DFT-r2SCAN run on La5YC3Se3 in Cm finished: formation enthalpy = -1.28 eV atom⁻¹
DFT-PBEsol run on HgS2Sn in P-1 finished: formation enthalpy = -0.28 eV atom⁻¹
DFT-HSE06 run on Al2CuLaNi in P4/nmm (remark: doubtful: it includes the strain energy of another functional's geometry) finished: formation enthalpy = -0.48 eV atom⁻¹
DFT (LDA) run on Hg2OS in I-42d (remark: doubtful: it includes the strain energy of another functional's geometry) finished: formation enthalpy = -0.32 eV atom⁻¹
SevenNet-0 (machine-learned potential) run on K2InGaTe4 in I-4 finished: formation enthalpy = -0.69 eV atom⁻¹
DFT-HSE06 run on Nb2Ti5 in C2/c (remark: doubtful: it includes the strain energy of another functional's geometry) finished: formation enthalpy = 0.08 eV atom⁻¹
DFT-r2SCAN run on OsRuFe2P4 in Pm finished: formation enthalpy = -0.43 eV atom⁻¹
PET-MAD-S 1.6 (machine-learned potential) run on Mg6Se2STe3 in P31m finished: formation enthalpy = -1.28 eV atom⁻¹
DFT (LDA) run on Ba2Hf3O8 in C2/m (remark: doubtful: it includes the strain energy of another functional's geometry) finished: formation enthalpy = -3.63 eV atom⁻¹
DFT-HSE06 run on MgN2Zr in I41/amd finished: formation enthalpy = -1.49 eV atom⁻¹
PET-OMAD-S (machine-learned potential) run on Cu2Ga4S6IBr in P1 finished: formation enthalpy = -0.64 eV atom⁻¹
DFT-HSE06 run on Pt3S2Se2Te2 in Cm (remark: doubtful: it includes the strain energy of another functional's geometry) finished: formation enthalpy = -0.42 eV atom⁻¹
DFT-r2SCAN run on Al2CdIr in Cmcm finished: formation enthalpy = -0.46 eV atom⁻¹
r²SCAN+SOC run on Ag2HfTa5 in P-4m2 (remark: doubtful: it includes the strain energy of another functional's geometry) finished: formation enthalpy = 0.23 eV atom⁻¹
DFT-PBEsol run on CuMg2Sc3 in P4/mmm finished: formation enthalpy = -0.10 eV atom⁻¹
mBEEF run on AsFe3P2Ti3 in P-62m finished: formation enthalpy = -0.85 eV atom⁻¹
DFT (LDA) run on Cd3STe2 in Imm2 (remark: doubtful: it includes the strain energy of another functional's geometry) finished: formation enthalpy = -0.43 eV atom⁻¹
PET-MAD-S 1.6 (machine-learned potential) run on Al2B3GaN6 in P31m finished: formation enthalpy = -0.94 eV atom⁻¹
HSE06+D3(BJ) run on Nb2Se3 in P3m1 (remark: doubtful: it includes the strain energy of another functional's geometry) finished: formation enthalpy = -0.96 eV atom⁻¹
SevenNet-0 (machine-learned potential) run on CoNi2Pt in P4/mmm finished: formation enthalpy = -0.04 eV atom⁻¹
MS-PBEl run on BiCu3Se4 in Pmn21 (remark: doubtful: it includes the strain energy of another functional's geometry) finished: formation enthalpy = -0.09 eV atom⁻¹
DFT-PBEsol run on BiCu4Ge2Hf4Sb3Si2 in Fmm2 finished: formation enthalpy = -0.31 eV atom⁻¹
DFT-PBEsol run on Ca2CoMgRh in C2/c finished: formation enthalpy = -0.09 eV atom⁻¹
optB88-vdW run on HfSTe5Zr2 in Cm, freestanding sheet, 1 layer (remark: doubtful: it includes the strain energy of another functional's geometry) finished: formation enthalpy = -0.96 eV atom⁻¹